First-principles data

- orthorhombic BeSiN2 (Pna21), (110) surface: r2SCAN γ_surf 2.42 J/m^2
- RaPbS2 (P21/c, no. 14), (110) surface plane: r2SCAN γ_surf 0.34 J/m^2
- RbBa2Pt8 (Cm, no. 8), (001) surface plane, another cut: r2SCAN γ_surf 0.65 J/m^2
- NaAgAl2(CO3)2(OH)4 (C2/m, no. 12), (101) surface plane: r2SCAN γ_surf 0.41 J/m^2
- B3C26N3 (R3m, no. 160), (0001) surface plane: r2SCAN+D4 (remark: may be polar) γ_surf 0.18 J/m^2
- TmCoGa5 (P4/mmm, no. 123), (001) surface plane, no spin: r2SCAN γ_surf 1.21 J/m^2
- Zn3BeS4 (I-42m), (102) surface: r2SCAN+rVV10 γ_surf 0.72 J/m^2
- Bi3Al5O12 (Ia-3d, no. 230), (110) surface plane: r2SCAN γ_surf 1.35 J/m^2
- RbWO3 (Pm-3m, no. 221), (100) surface plane: r2SCAN γ_surf 0.89 J/m^2
- strontium zirconium selenide (SrZrSe3) (Pnma, no. 62), (100) surface plane: r2SCAN γ_surf 0.44 J/m^2
- TiWC2 (P63/mmc, no. 194), (10-10) surface plane: r2SCAN γ_surf 2.98 J/m^2
- Hf5Ta3N12 (R-3, no. 148), (40-41) surface plane: r2SCAN γ_surf 1.11 J/m^2
- NbSbO5 (Cc, no. 9), (11-1) surface plane: r2SCAN+rVV10 (remark: may be polar) γ_surf 1.45 J/m^2
- InGa3Ge2S2 (Pc, no. 7), (011) surface plane: r2SCAN γ_surf 0.57 J/m^2
- Ba4RhPd3 (P-3m1, no. 164), (10-11) surface plane: r2SCAN γ_surf 0.63 J/m^2
- Na2LaSb4O12Br (R-3, no. 148), (0001) surface plane: r2SCAN+rVV10 γ_surf 0.26 J/m^2